| formula | symmetry | system | functional | result |
|---|---|---|---|---|
| Y2PtAl | P4/mmm | - | PBEsol | formation energy per atom -0.80 eV per atom |
| Cd2HgS2Se (100) surface | Cmc21 | 6.3 Å thick film | HSE06 | calculated energy gap 2.35 eV |